DFT results

According to PBEsol, tetragonal Nb3B2 [P4/mbm] has an average volume per atom of 12.4 Å3/atom.